DFT results

[PBEsol] TaPt5 in No. 12, +1.5% biaxial strain in the (001) plane: lowest ω_opt(Γ) (< 0 if imaginary) = 97.52 1/cm